Simulation summary

When the metathesis reaction GeCl<sub>4</sub> + Al(C<sub>2</sub>H<sub>5</sub>)<sub>3</sub> → GeCl<sub>3</sub>CH<sub>2</sub>CH<sub>3</sub> + Al(C<sub>2</sub>H<sub>5</sub>)<sub>2</sub>Cl in the gas phase is calculated with ωB97M-V//ωB97X-D3(BJ) (remark: not checked against measurements), the activation enthalpy ΔH‡ at 298 K for the singlet pathway from isolated reactants is 41.7 kJ mol⁻¹. When the gas-phase reaction Zn(OtBu)2 + H2O → Zn(OH)(OtBu) + tBuOH is calculated with ωB97M(2)//PBE0-D3(BJ) (remark: not checked against measurements; the saddle lies below the separated products; the reactants first form a complex; the barrier from the reactants' complex may be much higher), the single-step enthalpy barrier at 298 K from separated reactants is -20.2 kJ mol⁻¹. We ran ωB97M-V//ωB97X-D3(BJ) on the metathesis reaction In(CH<sub>3</sub>)<sub>3</sub> + SiH<sub>2</sub>Cl<sub>2</sub> → In(CH<sub>3</sub>)<sub>2</sub>Cl + SiH<sub>2</sub>ClCH<sub>3</sub> in the gas phase (remark: not checked against measurements) and found that its activation enthalpy ΔH‡ at 298 K for the singlet pathway from isolated reactants is 69.4 kJ mol⁻¹. We ran r2SCAN-D4//ωB97X-D3(BJ) on the gas-phase reaction SiCl3(CH2CH2CH3) + B(OH)(OSiH3)2 → SiCl2(CH2CH2CH3)(OB(OSiH3)2) + HCl (second reactant: a molecular model of boron's hydroxyl; surface modeled: silica) (remark: not checked against measurements; part of the path wasn't followed, so the barrier may be higher) and found that its activation enthalpy ΔH‡ at 298 K for the singlet pathway from isolated reactants is 88.9 kJ mol⁻¹. When the gas-phase reaction Al(N(CH3)2)2Cp → Al(CH3NCH2)Cp + HN(CH3)2 is calculated with r2SCAN+rVV10//PBE0-D3(BJ) (remark: the same calculation in ωB97M-V missed its lab check on main-group barriers; the saddle lies below the separated products), the single-step activation enthalpy at 298 K is 196.3 kJ mol⁻¹. When the reaction TiI₄(g) + SiH₄(g) → Ti(SiH₃)I₃(g) + HI(g) is calculated with ωB97M-V//ωB97X-D3(BJ) (remark: not checked against measurements), the activation enthalpy ΔH‡ at 298 K for the singlet pathway from isolated reactants is 181.0 kJ mol⁻¹. When the gas-phase protolysis NbF5 + N2H4 → Nb(NH2NH)F4 + HF is calculated with r2SCAN-D4//ωB97X-D3(BJ) (remark: the same calculation in ωB97M-V missed its lab check on activation energies; the saddle lies below the separated products), the activation enthalpy ΔH‡ at 298 K for the singlet pathway from isolated reactants is -0.2 kJ mol⁻¹. When the gas-phase ligand exchange Pt(MeCp)(CH3)3 + SiH2I2 → Pt(MeCp)(CH3)2I + SiH2ICH3 is calculated with PBE0-D3(BJ)//ωB97X-D3(BJ) (remark: not checked against measurements; part of the path wasn't followed, so the barrier may be higher), the activation enthalpy ΔH‡ at 298 K for the singlet pathway from isolated reactants is 117.4 kJ mol⁻¹. We ran r2SCAN-D4//PBE0-D3(BJ) on the gas-phase reaction SnMe3(NHEt) → SnHMe3 + HN=CHMe (remark: not checked against measurements) and found that its single-step enthalpy barrier at 298 K is 219.3 kJ mol⁻¹. When the gas-phase reaction SeHEt → SeH2 + C2H4 is calculated with ωB97M(2)//PBE0-D3(BJ) (remark: not checked against measurements), the single-step enthalpy barrier at 298 K is 267.3 kJ mol⁻¹. We ran ωB97M-V//PBE0-D3(BJ) on the gas-phase reaction Mo(OEt)5 → Mo(OH)(OEt)4 + C2H4 (remark: not checked against measurements) and found that its single-step enthalpy barrier at 298 K is 230.1 kJ mol⁻¹, its one-step activation free energy at 298 K and 1 bar is 232 kJ mol⁻¹, its one-step activation free energy at 500 K and 1 bar is 232 kJ mol⁻¹ and its one-step activation free energy at 700 K and 1 bar is 232 kJ mol⁻¹. We ran PBE0-D3(BJ)//ωB97X-D3(BJ) on the gas-phase oxidative addition MoCp2 + CH3OH → MoH(CH3O)Cp2 (remark: the same calculation in ωB97M-V missed its lab check on activation energies) and found that its activation enthalpy at 298 K relative to the separated reactants on the triplet surface is 126.3 kJ mol⁻¹. When the gas-phase reaction AlH(CH3)F → Al(CH2)F + H2 is calculated with ωB97M(2)//PBE0-D3(BJ) (remark: the same calculation in ωB97M-V missed its lab check on main-group barriers), the single-step activation enthalpy at 298 K is 320.5 kJ mol⁻¹. We ran rev-vdW-DF2//PBE0-D3(BJ) on the gas-phase reaction Al(CH3CH(CH3)O)Cl2 → AlHCl2 + CH3C(CH3)O (remark: the same calculation in ωB97M-V missed its lab check on main-group barriers; the saddle lies below the separated products) and found that its single-step activation enthalpy at 298 K is 102.5 kJ mol⁻¹. When the abstraction SiH<sub>3</sub>N(CH<sub>3</sub>)<sub>2</sub>(g) + OH(g) → SiH<sub>2</sub>N(CH<sub>3</sub>)<sub>2</sub>(g) + H<sub>2</sub>O(g) is calculated with PW6B95-D3(BJ)//ωB97X-D3(BJ) (remark: the same calculation in ωB97M-V missed its lab check on activation energies), the activation enthalpy ΔH‡ at 298 K for the doublet pathway from isolated reactants is -15.2 kJ mol⁻¹. We ran r2SCAN-D4//ωB97X-D3(BJ) on the gas-phase oxidative addition Ir(EtCp) + H2O → IrH(EtCp)(OH) (remark: the same calculation in ωB97M-V missed its lab check on activation energies; strong spin-orbit coupling is left out) and found that its activation enthalpy at 298 K relative to the separated reactants on the triplet surface is -59.5 kJ mol⁻¹. We ran PBE0-D3(BJ) on the gas-phase reaction AlI3 + HF → AlFI2 + HI (remark: not checked against measurements; the saddle lies below the separated products; the reactants first form a complex; the barrier from the reactants' complex may be much higher) and found that its single-step enthalpy barrier at 298 K from separated reactants is -31.4 kJ mol⁻¹ and its entropy of activation at 298 K and 1 bar (elementary step, from separated reactants) is -134 J/(mol K). We ran PW6B95-D3(BJ)//ωB97X-D3(BJ) on the gas-phase oxidative addition CuCl + CH3CH2I → Cu(C2H5)ClI (remark: the same calculation in ωB97M-V missed its lab check on activation energies; a lower saddle may exist; backside and radical paths weren't searched) and found that its activation enthalpy at 298 K relative to the separated reactants on the triplet surface is 168.1 kJ mol⁻¹. We ran PBE0-D3(BJ)//ωB97X-D3(BJ) on the gas-phase reaction SiCl(CH3)3 + cyclo[OSiH2OSiH2] → Si(CH3)3(OSiH2OSiH2Cl) (second reactant: a molecular model of a siloxane ring of two Si; surface modeled: silica) (remark: not checked against measurements) and found that its activation enthalpy ΔH‡ at 298 K for the singlet pathway from isolated reactants is 64.0 kJ mol⁻¹. When the homogeneous gas reaction MoO<sub>2</sub>F<sub>2</sub> + SiH<sub>4</sub> → MoH(O)(SiH<sub>3</sub>O)F<sub>2</sub> (addition route) is calculated with ωB97M-V//ωB97X-D3(BJ) (remark: not checked against measurements), the activation enthalpy ΔH‡ at 298 K for the singlet pathway from isolated reactants is 72.9 kJ mol⁻¹. When the gas-phase reaction between SiH<sub>2</sub>Cl<sub>2</sub> and SiCl<sub>2</sub> yielding the insertion product SiH<sub>2</sub>ClSiCl<sub>3</sub> is calculated with r2SCAN-D4//ωB97X-D3(BJ) (remark: the same calculation in ωB97M-V missed its lab check on activation energies), the activation enthalpy ΔH‡ at 298 K for the singlet pathway from isolated reactants is 18.3 kJ mol⁻¹. When the gas-phase reaction AlMe2(NHiPr) → AlMe2(NH2) + propene is calculated with ωB97M(2)//PBE0-D3(BJ) (remark: not checked against measurements), the single-step enthalpy barrier at 298 K is 306.2 kJ mol⁻¹. We ran ωB97M(2)//PBE0-D3(BJ) on the gas-phase reaction Si(nPr)(OMe)3 + H2O → Si(OH)(OMe)3 + C3H8 (remark: not checked against measurements; the barrier from the reactants' complex may be much higher) and found that its single-step enthalpy barrier at 298 K from separated reactants is 169.4 kJ mol⁻¹. When the gas-phase abstraction Cu(iPr-amd) + CH3 → Cu(CH3CH(CH3)NC(CH3)NC(CH3)CH3) + CH4 (iPr-amd: N,N'-diisopropylacetamidinate) is calculated with r2SCAN-D4//ωB97X-D3(BJ) (remark: the same calculation in ωB97M-V missed its lab check on activation energies), the activation enthalpy ΔH‡ at 298 K for the doublet pathway from isolated reactants is -83.7 kJ mol⁻¹.